DFT results

Calculations on interstitial H (charge 0; as H on metal; nearest metals Zn at 2.0 Å, Ga at 2.3 Å, Ga at 2.5 Å, Zn at 2.6 Å and Zn at 2.7 Å) in am-InGaZnO$_{4}$ with HSE06 on r²SCAN geometries (remark: not checked against measurements; a learned potential made the glass; the structure isn't a minimum in HSE06; this form is never the stable one in HSE06) yield a square root of the second central moment of the full EPR spectrum due to In, Ga and H hyperfine interactions of 21.3 mT, a square root of the second central moment of the full EPR spectrum due to In, Ga and H hyperfine interactions without the nucleus contributing most of 3.8 mT and a spin-density participation ratio normalised to a cell of about 170 atoms of 0.024.